{"formula": "FeTe2", "sg": "Pa-3", "case": "(211) surface", "xc": "r²SCAN+rVV10", "surface energy [J/m²]": 0.56}
{"formula": "Ti3Mo", "sg": "R-3m", "xc": "r2SCAN", "magnetization M [μB per atom]": 0.69}
{"formula": "PbTiO2", "sg": "P2/c", "xc": "r²SCAN+U+rVV10", "largest local moment [μ_B]": 0.15, "magnetization [T]": 0.01, "absolute DOS spin polarization at E_F [%]": 5, "energy gain of the FM state over the most stable alternative spin configuration [meV per magnetic atom]": 6}
{"formula": "Cu4Pd5Ni3", "sg": "P4/mmm", "xc": "r2SCAN", "remark": "the magnetic order is undecided", "magnetization M [μB per atom]": 0.23}
{"formula": "Ca2Ag2SiO5", "sg": "P-1", "xc": "r2SCAN", "atomic volume [Å^3/atom]": 17.2}
{"formula": "Hg2GeBi4", "sg": "P2_1/m", "xc": "r²SCAN+rVV10", "heat of formation [eV atom⁻¹]": 0.05}
{"formula": "iron(II) thiocyanate", "sg": "C2/m", "xc": "r²SCAN+rVV10", "heat of formation [eV atom⁻¹]": 0.13}
{"formula": "Sr2SeI2", "sg": "R-3m", "xc": "HSE06", "calculated bandgap [eV]": 3.82}